Calculated properties

Crystal & Space group & Theory & Result \\
\hline
low-temperature LaIr$_2$Si$_2$ & - & linear response in PBEsol & electron-phonon mass enhancement parameter λ 0.35 \\
Mo$_5$Re$_3$ & P4$_2$/nnm, #134 & r2SCAN meta-GGA & V/N 15.4 Å3/atom \\
TlBaCoF6 & F-43m & r²SCAN+U & calculated energy band gap 2.83 eV \\
Ba$_2$NF & Pmmn, #59 & r2SCAN meta-GGA & V/N 22.9 Å3/atom \\
CsPd$_3$B & P6/mmm, #191 & r2SCAN meta-GGA & enthalpy of formation 0.04 eV atom⁻¹ \\
Ta$_2$O$_3$Cl$_4$ & Pnma, #62 & at 0 K, the Pockels tensor & maximum clamped Pockels coefficient r^S 0.00 pm/V; clamped (n³r/ε)_max with ε along the field 0.00 pm/V; largest n³r at constant strain 0.00 pm/V \\
Li$_2$CdSiO$_4$ & Pmn2$_1$, #31 & DD-r²SCANH with spin-orbit coupling & DD-r2SCANH minimum direct gap minus fundamental gap 0.34 eV \\
Ga$_3$SbSe$_2$Br$_2$ & Imm2, #44 & HSE06 hybrid DFT & V/N 33.2 Å3/atom \\
Ge$_3$SbTe$_4$I & P3m1, #156 & r²SCAN+rVV10 & calculated energy band gap 0.23 eV \\
TlLaSnTe3 & Imm2 & r²SCAN+rVV10 & V/N 35.2 Å3/atom \\
PtGe & P63/mmc & r2SCAN meta-GGA & total magnetic moment per atom 0.00 μB/atom \\
LaBiO$_2$Se & P4/mmm, #123 & r²SCAN+rVV10 & D$_{calc}$ 7.86 g cm⁻³; cohesive energy 5.28 eV atom⁻¹ \\
ScPd3H & Pm-3m & r2SCAN meta-GGA & D$_{calc}$ 9.32 g cm⁻³; energy relative to the most stable decomposition products 22 meV per atom; cohesive energy 4.44 eV atom⁻¹; DOS at E$_F$ 0.09 per eV per atom \\
LiBiO$_2$ & Pccm, #49 & DD-r²SCANH with spin-orbit coupling & DD-r2SCANH minimum direct gap minus fundamental gap 0.09 eV \\
Lu$_4$Nb$_3$VO$_{16}$ & P2, #3 & G0W0 with spin-orbit coupling & calculated energy band gap 4.25 eV \\
Li$_2$PdCl$_5$ & C2/m, #12 & r²SCAN+rVV10 & enthalpy of formation -1.38 eV atom⁻¹ \\